Calculated properties

BeHg4Te5, (010) film, about 9 Å thick (on the ordered crystal's own axes)
functional: PBEsol
ionization potential: 4.97 eV

indium phosphide, (110)-oriented film, film thickness ~10 Å
functional: PBEsol
ionization potential: 5.19 eV

rhombohedral BiCa2Sb in No. 160, (11-20) surface plane, film 4.9 angstroms in thickness
functional: r2SCAN+SOC
ionization potential: 3.80 eV

In3Ga2PAs4 in Cm, (010) surface, 6.2 Å film
functional: HSE06
ionization potential: 5.41 eV

Bi2O3 in Pbcn, (010) surface, 5.2 Å film
functional: LDA
ionization potential: 5.29 eV

monoclinic ScSe2 in No. 12, (001) surface plane, film 20.9 angstroms in thickness
functional: r²SCAN
ionization potential: 5.29 eV

Pt3S4SeTe, neutral V_{S} defect (site 2 of 2) in a sheet, 36-atom supercell
functional: rev-vdW-DF2
remark: doubtful
ionization potential: 5.16 eV

orthorhombic GeHgSe in No. 31, (100) surface plane, film 11.6 angstroms in thickness
functional: r²SCAN
ionization potential: 4.96 eV

α-vanadium pentoxide in No. 59, (100) surface plane, film 3.5 angstroms in thickness
functional: HSE06
ionization potential: 9.16 eV

HRhS2, 2D slab
functional: vdW-DF3-opt2
ionization potential: 5.66 eV

Pt2SSe3, 2D slab
functional: BEEF-vdW
remark: doubtful
ionization potential: 6.20 eV

orthorhombic AuCs3Ge4 in No. 59, (100) surface plane, film 10.7 angstroms in thickness
functional: r2SCAN+D3(BJ)-ATM
ionization potential: 2.55 eV

tetragonal Al2SiTe in No. 122, (110) surface plane, film 10.5 angstroms in thickness
functional: HSE06
ionization potential: 5.33 eV

monoclinic CdPb5Se6 in No. 12, (010) surface plane, film 12.8 angstroms in thickness
functional: r²SCAN
ionization potential: 4.83 eV

Na4AgCl5 in R-3m, (11-20) surface, 4.0 Å film
functional: r²SCAN
ionization potential: 5.78 eV

monoclinic Al3As3In2P2 in No. 5, (100) surface plane, film 9.1 angstroms in thickness
functional: TM
ionization potential: 4.63 eV

monoclinic CuF4Pb in No. 12, (100) surface plane, film 11.7 angstroms in thickness
functional: HSE06
ionization potential: 8.04 eV

GaCl in C2/m, sheet, 1 layer
functional: rVV10
ionization potential: 5.03 eV

monoclinic O2Y in No. 12, (010) surface plane, film 9.3 angstroms in thickness
functional: vdW-DF2
ionization potential: 4.40 eV

monoclinic CdPb5S6 in No. 12, (010) surface plane, film 12.3 angstroms in thickness
functional: r²SCAN
ionization potential: 4.77 eV

monoclinic Li2S3Te in No. 14, (010) surface plane, film 17.0 angstroms in thickness
functional: TASK
ionization potential: 6.62 eV

monoclinic Ga4SSe3 in No. 12, 2D slab, 2 layers thick
functional: r2SCAN-L
ionization potential: 5.70 eV

orthorhombic O5RbSr2Ta in No. 71, (100) surface plane, film 8.0 angstroms in thickness
functional: HSE12s
ionization potential: 4.66 eV

Cd2HgMgTe4, (11-20)-oriented film, roughly 9 Å in thickness, outermost Te sites occupied by Se
functional: BEEF-vdW
ionization potential: 5.71 eV